When HfZrPd₂Sn₂ (P-4m2, No. 115) (2 + 2 superlattice) is calculated with DFT-PBEsol, the enthalpy of formation is -0.8 eV/atom. We ran DFT-r2SCAN on MnP-type PdSi and found that its enthalpy of formation is -0.5 eV/atom. Experiment gives it a formation enthalpy of -0.3 eV/atom.